GGA-PBEsol run on In1 N3 Sc2 (C2/m, No. 12) finished: total energy with respect to the Immm-ordered phase = -3.370 meV/atom